Computed values

Compound & Case & Theory & Remark & Ru 3d5/2 binding energy (referenced to the Fermi level, calibrated to one measured line) [eV] & Ru 3d5/2 relative binding energy (substrate line set to zero) [eV] \\
\hline
H-covered Ru(0001) (θ = 1 ML, fcc sites) & surface Ru atom (bonded to 3 H and 9 Ru, and to N of the adsorbate; 0.1 Å above the adsorbate-free surface's top heavy atom) beside intact adsorbed MeNH2, at a coverage of 0.99/nm² & PBEsol ΔSCF on r2SCAN+rVV10 geometries & its lab check passed, but had no case like this & 279.97 & -0.02 \\